- GaB4As5 (space group No. 44), (100) surface, 6.9 Å film: HISS CBM depth below vacuum 4.44 eV
- AgPdSrBa (space group No. 216), neutral V(Ba) center, 32-atom cell, from the pure elements: r2SCAN meta-GGA ΔE_f 1.85 eV
- Pd3Sc3Mg2 (space group No. 193): r2SCAN+SOC density of electronic states g(E) within roughly 0.4 eV on either side of the Fermi level 0.717 states/eV per atom
- BaSn2O3 (space group C2/c), (110) surface, 5.0 Å film: HSE06 hybrid DFT surface formation energy 0.19 J m⁻²
- ZrYN2 (space group No. 123), (110) surface, 9.4 Å film: WC density of electronic states g(E) within roughly 0.2 eV on either side of the Fermi level 0.175 states/eV per atom
- GaCoY (space group No. 157), Hg(Ga) center, 1 in 9: r2SCAN+SOC (remark: doubtful: it includes the strain energy of another functional's geometry) substitution energy E_sub 0.61 eV
- ZnCdGeO4 (space group No. 63), Hg(Cd) center, 1 in 4: HSE06 hybrid DFT calculated largest spacing between adjacent energy levels near the Fermi level 2.503 eV, calculated E_LUMO − E_HOMO 2.503 eV
- CoIn6 (space group P4/mmm), Ga substituting for In (site 1 of 3), 1 in 24: DFT-LDA (remark: doubtful: it includes the strain energy of another functional's geometry) substitution energy E_sub 0.07 eV
- Ga2ZnCu2Se3S2 (space group No. 8): mTASK strong-absorption onset (α = 10 μm⁻¹) 2.736 eV, reflectance at 589 nm 22.52 %, 589 nm refractive index 2.786, extinction coefficient at 589 nm 0.222, 193 nm refractive index 2.450, extinction coefficient at 193 nm 1.302
- CaSiN2 (space group Pna21), O substituting for N (site 1 of 2), 1 in 16: r2SCAN+D3(BJ)-ATM substitution energy E_sub -0.51 eV
- Cs4SSe (space group No. 166), Te(S) center, 1 in 4: r2SCAN meta-GGA unit-cell edge length a 5.943 Å, unit-cell parameter c 29.09 Å, average distance from the impurity site to the 8 nearest atoms 3.776 Å, change in average atomic volume 3.712 %
- YPdGa2 (space group Cmcm), neutral Pd vacancy, 32-atom cell: r2SCAN meta-GGA density of electronic states g(E) within roughly 0.4 eV on either side of the Fermi level 0.410 states/eV per atom
- Ti3Ag3S8 (space group R-3m), neutral Xe interstitial, 28-atom cell, from the pure elements: r2SCAN meta-GGA ΔE_f 3.06 eV
- BiCs2F6 (space group No. 164), (10-10) surface, 22.4 Å film: r2SCAN meta-GGA (remark: doubtful: the average over energy may be far from the value at the Fermi level itself, and can even change the other way) density of electronic states g(E) within roughly 0.2 eV on either side of the Fermi level 0.567 states/eV per atom
- VNICl3 (space group No. 2), two-dimensional structure, 1 layer: rVV10 energy of cleavage 0.26 J m⁻²
- FeTi2 (space group No. 139), (110) surface, 8.3 Å film: r2SCAN meta-GGA mean distance to the closest neighbouring atom 2.422 Å, film thickness measured between the outermost atomic centers 6.228 Å, min. internuclear distance 2.403 Å
- Ag2W5 (space group No. 12), (110) surface, 8.7 Å film: WC density of electronic states g(E) within roughly 0.2 eV on either side of the Fermi level 0.719 states/eV per atom
- Zn6S2Se3Te (space group No. 8): HSE06 hybrid DFT calculated largest spacing between adjacent energy levels near the Fermi level 2.118 eV, calculated E_LUMO − E_HOMO 2.118 eV
- GaSc4N5 (space group No. 71): DFT (PBEsol) lowest optical-branch frequency at the BZ center (negative for an imaginary mode) 87.49 1/cm
- Cu2CaAs2 (space group No. 164), Ge(As) center, 1 in 18: DFT (PBEsol) substitution energy E_sub 0.61 eV
- YSc4In3N8 (space group P2/m), P substituting for N (next to 4 In and 2 Sc), 1 in 16: vdW-DF-cx calculated largest spacing between adjacent energy levels near the Fermi level 0.662 eV, calculated E_LUMO − E_HOMO 0.662 eV
- AlNiRuMg (space group No. 216): DFT (PBEsol) E_f -0.34 eV atom⁻¹
- Nb3Ta4N7 (space group No. 187), O(N) center (site 3 of 4), 3.57% O: HSE06 hybrid DFT calculated E_LUMO − E_HOMO 0.000 eV
- Ga4InSb5 (space group No. 82), Si(Ga) center, 1 in 12: HSE06 hybrid DFT (remark: doubtful) substitution energy E_sub 1.73 eV